According to DFT-r2SCAN, H₂KPd [P4/mmm] has a volumetric mass density of 4.34 g/cc, a cohesive energy of 2.68 eV per atom and a density of states at the Fermi level of 0.113 per eV per atom.
At the r2SCAN+rVV10 level, O₃PbSr₂ [Imm2] shows an energy relative to competing phases of 38 meV per atom and a cohesive energy of 5.00 eV per atom.